Calculated properties

WAl4 (Cm) by r2SCAN meta-GGA → principal plasma energy ratio ħω_p,mid/ħω_p,max 0.69, solar absorptance of a flat surface 49 %, T_vis (daylight, 200 nm thick film) 0.00 %, −ε1/ε2 at 555 nm 0.00, spectral reflectance at 555 nm 51 %, 555 nm reflectivity contrast between light polarizations 7 points